Q: What does DFT-r2SCAN give for TlGaTe2 (I4/mcm)?
A: The calculated density is 6.92 g/cm³, the E_compound − E_competing phases is -70 meV/atom and the cohesion energy is 2.82 eV per atom.

Task: estimate the DFT-r2SCAN result for Re₂B (#194).
Answer: calculated density 17.74 g/cm³, cohesion energy 7.32 eV per atom and DOS at E_F 0.525 per eV per atom

Q: What does DFT-r2SCAN give for Eu₃NaN (#194)?
A: The calculated density is 4.90 g/cm³, the E_compound − E_competing phases is 62 meV/atom, the cohesion energy is 2.96 eV per atom and the DOS at E_F is 0.95 per eV per atom.

Q: What does r²SCAN+rVV10 give for ReKN₂ (#194)?
A: The calculated density is 8.89 g/cm³, the E_compound − E_competing phases is 29 meV/atom and the cohesion energy is 5.01 eV per atom.

Task: estimate the DFT-PBE result for CuSrSi (#194).
Answer: calculated density 4.33 g/cm³, E_compound − E_competing phases -15 meV/atom, cohesion energy 3.58 eV per atom and DOS at E_F 0.72 per eV per atom

Q: What does DFT-r2SCAN give for K₂O (#85) (spin-restricted)?
A: The calculated density is 2.43 g/cm³ and the cohesion energy is 2.65 eV per atom.
In the lab, K2O (CaF2 type, Fm-3m) shows a density of 2.32 g/cm³. In the lab, K2O (Fm-3m) shows a cohesive energy of 2.7338 eV per atom (0 K).

Q: What does r²SCAN+U give for Ni₂KCsF₆ (#123)?
A: The calculated density is 4.85 g/cm³ and the E_compound − E_competing phases is 28 meV/atom.

Q: What does DFT-r2SCAN give for Sr2Lu6O11 (Pm)?
A: The calculated density is 9.06 g/cm³, the E_compound − E_competing phases is 66 meV/atom and the cohesion energy is 6.83 eV per atom.

Task: estimate the DFT-PBE result for Cu₃RbO₂ (#164).
Answer: calculated density 4.07 g/cm³, E_compound − E_competing phases -15 meV/atom and cohesion energy 3.64 eV per atom

Task: estimate the DFT-PBE result for monoclinic Gd2O3 (C2/m).
Answer: calculated density 8.18 g/cm³, E_compound − E_competing phases 38 meV/atom and cohesion energy 6.77 eV per atom
Experiment gives Gd2O3 (C2/m) a density of 8.298 g/cm³ (monoclinic).

Task: estimate the DFT-r2SCAN result for RuScCa₂O₆ (#1).
Answer: calculated density 4.49 g/cm³, E_compound − E_competing phases 73 meV/atom and cohesion energy 5.85 eV per atom

Task: estimate the DFT-PBE result for U2GeN2 (I4/mmm).
Answer: calculated density 11.40 g/cm³, E_compound − E_competing phases 17 meV/atom, cohesion energy 6.41 eV per atom and DOS at E_F 1.66 per eV per atom